First-principles data

crystal, space group, system, theory, remark, isotropic component of the boron-11 hyperfine interaction [MHz], b(¹¹B) (A∥ = a + 2b) [MHz]
BN, F-43m, "Cr on B's site, charge -1, spin 2, about Cs symmetry, nucleus: B with 4 N at 1.51 to 1.58 Å, 2.61 Å from the atom with the most spin, mean of 2 alike", HSE06, in a test radical the isotropic part was over 25% off the all-electron value, 4.48, 1.17
4H-silicon carbide, P63mc, "substitutional Cl impurity at the C site next to a substitutional B impurity at the Si site, 4H polytype, charge -1, spin 1/2, on the hexagonal site of C and the quasi-cubic site of Si, about C1 symmetry, nucleus: B with 3 C at 1.65 Å, part of the defect, 3.91 Å from the atom with the most spin", HSE06, in a test radical the isotropic part was over 25% off the all-electron value, 1.37, 0.34